DFT results

the copper magnesium oxide Cu$_{2}$MgO$_{4}$ (space group Fd-3m) (bands: r2scan) was studied in constrained RPA (on r²SCAN's bands without spin), where its cRPA Hubbard U for the frontier d bands equals 2.8 eV, its cRPA Hund's coupling J for the frontier d bands equals 0.37 eV, its U/W for the frontier d manifold in the constrained random-phase approximation equals 2.05 and its ratio of the intersite electron-transfer energy cost to the hopping-induced orbital broadening equals 2.59.